Computed values

uncovered (111) face of palladium, surface Pd atom (bonded to 9 Pd, and to Xe of the adsorbate; level with the adsorbate-free surface's top heavy atom) beside reacted XeF2 (split into Xe (on Pd) and 2 × F (on Pd)), surface coverage 0.95 nm⁻² | PBEsol ΔSCF on r2SCAN+rVV10 geometries (remark: its lab check passed, but had no case like this; other products may be lower) | Pd 3d5/2 binding energy (referenced to the Fermi level, calibrated to one measured line): 334.90 eV | Pd 3d5/2 relative binding energy (substrate line set to zero): -0.19 eV